Calculated properties

With MACE-MPA-0 (machine-learned potential), we obtain for TiTaSi₂ (P4/mmm) a Voigt–Reuss–Hill shear modulus of 76.77 GPa, a modulus of elasticity (Hill average) of 191.7 GPa, a single-crystal elastic constant C11 of 226.4 GPa, a single-crystal elastic constant C12 of 145.5 GPa, a single-crystal elastic constant C13 of 9.66 GPa and a single-crystal elastic constant C33 of 360.3 GPa.